First-principles data

When Hg2SeTe (R3m) (on the lattice of Cd2SeTe) is calculated with DFT (r2SCAN), the mean distance to the nearest neighbour is 2.704 Å and the mean distance from the Hg site to its 4 nearest neighbours is 2.750 Å.
We ran Tersoff (force field) on Ge3Si (C2/m) ((001) in-plane biaxial strain of -3%) and found that its volume is 21.0 Å³ per atom.
We ran DFT-PBEsol on MoHfO4 (Cmmm) (pressure: 8 GPa) and found that its magnetic moment is 0.33 μB per atom.
When Sn2GeSiO8 (I-4) is calculated with DFT-PBEsol, the theoretical band gap is 1.77 eV.
We ran DFT-PBE on In3Sc2AlN6 (P31m) and found that its electron effective mass is 0.20 electron masses.
We ran DFT-PBE on RbKLa2Te4 (C2/m) (+0.5% [001] uniaxial strain) and found that its theoretical band gap is 1.70 eV.
We ran DFT (LDA) on α-Ga ((001) in-plane biaxial strain of -2.4%) and found that its density of states within about 0.2 eV of the Fermi level is 0.207 states/eV per atom.
When Ca2H3NO6 (P-62m) is calculated with DFT-PBEsol (remark: doubtful: the cell is unstable against strain in DFT), the elastic constant C11 is 109.5 GPa, the elastic constant C12 is 68.04 GPa, the elastic constant C13 is 35.98 GPa, the elastic constant C33 is 134.9 GPa, the elastic constant C44 is -941.2 GPa and the shear modulus (Hill average) is 27.67 GPa.
When an ultrathin sheet of Bi2InSbSe6 is calculated with r2SCAN+D3(BJ) (remark: doubtful), the ionization energy is 5.70 eV.
We ran DFT-PBE on an ultrathin sheet of GeSe and found that its theoretical band gap is 1.14 eV.
When Rb2AgSbCl6 (Fm-3m) (+2.4% biaxial strain in the (111) plane) is calculated with DFT-PBEsol, the volume is 29.4 Å³ per atom.
We ran PET-OMAD-S (machine-learned potential) on Sc4AlN5 (R-3m) and found that its formation energy is -1.92 eV per atom.